Computed values

the P42/mnm phase of SnO₂ containing 1.1×10²¹ molybdenum atoms per cm³ in place of 4.17% of its tin atoms (neutral dopants in a periodic supercell, undoped r2SCAN lattice parameters, without SOC) was studied in HSE06 on r2SCAN geometries (remark: not checked against measurements; other states lie between the host-like edges), where its calculated occupied–unoccupied gap of the doped cell on the sampled k-grid equals 0.755 eV. the monoclinic β polymorph of Ga₂O₃ (C2/m) with Ga-site Ce doping (site fraction 4.17%, dopant density 1.6×10²¹/cm³) (charge-neutral periodic doping, site bonded to 6 oxygen atoms, cell fixed to the undoped r2SCAN lattice, dopant site symmetry m, no spin-orbit interaction) was studied in HSE06 on r2SCAN geometries (remark: not checked against measurements; other states lie between the host-like edges), where its calculated occupied–unoccupied gap of the doped cell on the sampled k-grid equals 0.577 eV. c-Si (Fd-3m) containing 1.5×10²¹ Pb atoms per cm³ on lattice sites (3.12 at.%) (neutral dopants in a periodic supercell, undoped r2SCAN lattice parameters, without SOC) was studied in LAK on r2SCAN geometries (remark: not checked against measurements; other states lie between the host-like edges), where its calculated occupied–unoccupied gap of the doped cell on the sampled k-grid equals 0.903 eV. Within HSE06 on r2SCAN geometries, 4H-SiC (P63mc) with N on 1.56% of the Si sites (7.6×10²⁰ cm⁻³) (periodic array of neutral dopants, site beside 4 C (quasi-cubic), at the undoped r2SCAN lattice, site symmetry m, no spin-orbit coupling) (remark: not checked against measurements; another form is close in energy, and other methods may prefer it) is found to have a calculated occupied–unoccupied gap of the doped cell on the sampled k-grid of 1.436 eV.